Task: estimate the B3LYP result for 3R-CuYO₂.
Answer: calculated direct band gap 4.717 eV

Q: What does vdW-DF-cx give for Pb₄SSe₂Te in P2/m ((001) biaxial strain, ε = -0.8%) (remark: doubtful: the gap is so narrow that the bands may be crossed or inverted)?
A: The calculated direct band gap is 0.148 eV.

Q: What does DD-r²SCANH give for SrGeSeO₆ in P312 (in the unit cell of SrGeTeO₆)?
A: The calculated direct band gap is 5.586 eV.

Task: estimate the SG4 result for YScInN3 in P3m1 (-2.25% biaxial strain in the (10-10) plane).
Answer: calculated direct band gap 1.876 eV

Task: estimate the DFT-HSE06 result for Pb₂TiBaO₆ in P4mm.
Answer: calculated direct band gap 2.407 eV

Task: estimate the HISS result for In₆N₅As in P31m.
Answer: calculated direct band gap 0.910 eV

Task: estimate the DFT-r2SCAN result for Zr3GeO8 in I-42m (+0.75% shear strain between [001] and [110]).
Answer: calculated direct band gap 4.774 eV

Q: What does DD-RSH-CAM+SOC give for CdMg₂Se₂Te in Cmc2₁ (-3% [100] uniaxial strain)?
A: The calculated direct band gap is 3.097 eV.

Q: What does HISS+SOC give for CuIn4AlS8 in P-42m (on the lattice of CuIn4AlSe8)?
A: The calculated direct band gap is 2.064 eV.

Q: What does HISS+SOC give for CdSiN2 in I-42d (at 20 GPa)?
A: The calculated direct band gap is 4.949 eV.

Task: estimate the DFT (LDA) result for ordered Mg₀.₇₅Zn₀.₂₅O in P4/mmm (uniaxially strained by -4.5% along [100], zero transverse strain).
Answer: calculated direct band gap 3.978 eV

Q: What does GAM give for Al₄InP₄Sb in R3m (uniaxially strained by +3% along [11-20], zero transverse strain)?
A: The calculated direct band gap is 0.569 eV.